DFT results

La₂Ni₂Au (Cmmm, no. 65), Ba incorporated on the La sublattice, doped with 8.33% barium by r2SCAN => density of states within about 0.4 eV of the Fermi level 0.740 states/eV per atom
Mg₂Pb₃S₃Se₂ (R3m, no. 160) by AM05 => theoretical smallest direct gap 0.941 eV
VW₃N₄ (Pmm2, no. 25), Bi incorporated on the W sublattice (site 1 of 3), 1 out of 12 by PBEsol => substitution energy 5.04 eV
Ti₄Nb₂CN₅ (C2/m, no. 12), Cl incorporated on the N sublattice (site 3 of 3), 1 out of 15 by r2SCAN => substitution energy 3.65 eV
RuTlOCl₄, neutral vacancy on the Ru sublattice in a sheet, supercell size: 28 atoms, reference: pure elements by HSE06 (remark: doubtful: it includes the strain energy of another functional's geometry) => defect formation energy 5.56 eV
BaAuGe (P2₁3, no. 198), In incorporated on the Au sublattice, 1 out of 8 by BLYP (remark: doubtful: it includes the strain energy of another functional's geometry) => substitution energy 0.72 eV
Hf₂Ga₂Al (Fdd2, no. 43) by mBEEF => density of states within about 0.2 eV of the Fermi level 0.498 states/eV per atom
WCo₅ (P-62m, no. 189), (10-10) surface plane, thickness t = 3.8 Å by PBEsol => surface energy 3.29 J/m²
RbAg2FeV2O8 (P-3), neutral Fe interstitial, 42-atom cell, from the pure elements by HSE06 (remark: not the ground state; doubtful: it includes the strain energy of another functional's geometry) => defect formation energy 1.42 eV
vanadium aluminum carbide MAX phase, Cr incorporated on the Al sublattice, doped with 12.5% chromium by HSE06 => density of states within about 0.4 eV of the Fermi level 0.385 states/eV per atom, spin polarisation near the Fermi level -10.86 %, net spin moment of the cell 0.277 μB, largest spin moment on one atom 3.703 μB
Ca₄S₃ (R-3m, no. 166), (10-11) surface plane, thickness t = 6.8 Å by PBEsol => surface energy 1.04 J/m²
CuTe2Se2 (C2/c) by HSE06 (remark: doubtful: it includes the strain energy of another functional's geometry) => energy of formation 0.02 eV per atom